Simulation summary

Compound  Case  Method  Remark  Electron energy at the peak of the ionization cross section [eV]
gaseous GaF3(thf)  name: trifluoro(tetrahydrofuran)gallium  binary-encounter-Bethe (BEB) theory on G0W0 levels//ωB97X-D3(BJ)  not checked against measurements  96